1. La$_2$PuTaN$_5$ (Cmc2$_1$): r²SCAN magnetic polarization J 0.34 T
2. C8H16MnN6O8 (P21/c): r2SCAN+rVV10 magnetic polarization J 0.15 T